Calculated properties

Q: What does DFT-r2SCAN give for MgHf2Ni9 in P4/mmm?
A: The bulk modulus B is 180 GPa.

Task: estimate the r2SCAN+U result for MoPb2CsF8 in P-1.
Answer: electron effective mass m* along a direction tilted 16° from the reciprocal axis a* 0.65 m0, electron effective mass along a direction 25° from [1−10] 0.83 m0 and electron effective mass along a direction 14° from [01−1] 1.5 m0

Task: estimate the DFT-r2SCAN result for SnAuP2 in C2/m.
Answer: ħω_p (intraband, unscreened) 5.90 eV, minimum principal-axis bare plasma energy ħω_p,min 4.40 eV, lowest plasmon energy ħω_pl 15.75 eV, total solar absorptance of an opaque surface 42 %, fraction of daylight transmitted by a 10-nm-thick film 25 % and width of the energy range where the principal components of Re ε differ in sign 0.00 eV

Task: estimate the DFT-r2SCAN result for Zn4CuZr5 in P4/mmm.
Answer: copper electric field gradient (Vzz) -2.08 ×10²¹ V/m², quadrupole asymmetry parameter for copper 0.00, Cu quadrupolar coupling constant CQ (absolute value) 11.1 MHz and highest NQR transition frequency for Cu 5.53 MHz

Task: estimate the DFT-r2SCAN result for GaZnZr in P-6m2.
Answer: lightness in the CIE L*a*b* color space 75, redness (a*) 1, yellowness (b*) 5 and CIELAB chroma C* 5

Task: estimate the DFT-HSE06 result for Cu(O2)F in C2221.
Answer: theoretical direct band gap 1.01 eV, bandgap calculated with spin–orbit coupling (SOC) 0.48 eV and theoretical lowest direct bandgap including spin-orbit interaction 0.98 eV

Q: What does DFT-r2SCAN give for AlZn2Fe5 in I4/mmm?
A: The site-projected magnetic moment of Zn is -0.08 Bohr magnetons and the site-projected magnetic moment of Al is -0.15 Bohr magnetons.

Q: What does r2SCAN+rVV10 give for C18H13BrSe in P-1?
A: The energy above hull (E_hull) is 177 meV atom⁻¹, the atomisation energy per atom is 5.21 eV per atom and the theoretical density is 1.90 g/cm³.

Q: What does DFT-r2SCAN give for SnSr2Ge in Amm2?
A: The atomic volume is 31.9 Å^3/atom.

Task: estimate the DFT-r2SCAN result for Rh2MnZr in Fm-3m.
Answer: Zr 4d contribution to N(EF) in states per eV per Zr atom 0.39, Mn 3d contribution to N(EF) in states per eV per Mn atom 0.090 and Rh 4d contribution to N(EF) in states per eV per Rh atom 0.22

Task: estimate the DFT-r2SCAN result for TiTaAl6 in P4/mmm.
Answer: Ti 3d contribution to N(EF) in states per eV per Ti atom 0.83, Ta 5d contribution to N(EF) in states per eV per Ta atom 0.56 and Al 3p contribution to N(EF) in states per eV per Al atom 0.079

Task: estimate the r2SCAN+rVV10 result for (NF4)(BF4) in Pbcm.
Answer: CBM effective mass 4.10 m0

Q: What does r2SCAN+rVV10 shifted to the HSE06 gap give for K2NpSe3 in C2/m?
A: The RI (λ = 589 nm, ⊥ ab plane) is 2.28, the refractive index n along [010] at λ = 589 nm is 2.50 and the index of refraction along a at a wavelength of 589 nm is 2.52.

Q: What does r2SCAN+U give for Cu2V3WP6O24 in P1?
A: The N(EF) is 0.29 per eV per atom.

Task: estimate the DFT-r2SCAN result for SrVO2(PO4) in P21/c.
Answer: elastic constant C46 -3.2 GPa

Task: estimate the DFT-r2SCAN result for PdY2Ge3 in Pmm2.
Answer: Y 4d contribution to N(EF) in states per eV per Y atom 0.56, Pd 4d contribution to N(EF) in states per eV per Pd atom 0.15, Ge 4s contribution to N(EF) in states per eV per Ge atom 0.034 and Ge 4p contribution to N(EF) in states per eV per Ge atom 0.17

Task: estimate the DFT-r2SCAN result for RhRuSr2Si2 in P-4m2.
Answer: shear modulus G 32.2 GPa, Young's modulus 75.3 GPa, Poisson ratio 0.17, theoretical density 4.85 g/cm³, modulus of hydrostatic compression 23.8 GPa and universal anisotropy index (5G_V/GR + KV/KR − 6) 4.1

Task: estimate the r2SCAN+rVV10 result for Cr(C3H6O)2(SCN)2 in P-1.
Answer: electron effective mass at 5° from the c axis 2.3 m0, electron effective mass me* at 20° from a 6.8 m0 and electron effective mass at 19° from the normal to the ac plane 16 m0

Task: estimate the r2SCAN+U result for Pu3Ba4NaO12 in C2/m.
Answer: spin splitting between the valence band edges 0.25 eV and opposite-spin conduction band edge above the CBM 0.07 eV

Q: What does r2SCAN+U+rVV10 shifted to the HSE06 gap give for Cs3RbCr2Br9 in P-3m1?
A: The n(0) is 2.65, the high-frequency relative permittivity is 7.01, the n(589 nm) is 1.88, the double refraction at long wavelengths is 1.446, the birefringence value (Δn) at λ = 589 nm is 0.698 and the direct optical absorption onset E_onset at 1 μm⁻¹ is 0.47 eV.

Q: What does r2SCAN+rVV10 give for Bi2Te7Cl8 in P-1?
A: The CBM effective mass is 1.10 m0.

Q: What does DFT-r2SCAN give for SrLaPt8B2 in P6/mmm?
A: The interband imaginary permittivity ε″ at 0.5 eV is 46, the interband imaginary permittivity ε″ at 0.75 eV is 30, the interband imaginary permittivity ε″ at 1 eV is 37, the interband imaginary permittivity ε″ at 1.25 eV is 42, the interband imaginary permittivity ε″ at 1.5 eV is 30 and the interband imaginary permittivity ε″ at 2 eV is 24.

Task: estimate the r2SCAN+U result for CrLi2NaF6 in R3.
Answer: NV (300 K) 3.2e+21 per cm³, VB1–VB2 splitting in the spin channel of the VBM 0.00 eV and magnitude of the VBM offset between spin channels 2.32 eV

Task: estimate the DFT-HSE06 result for SnNbScC in P63mc.
Answer: theoretical band gap 0.00 eV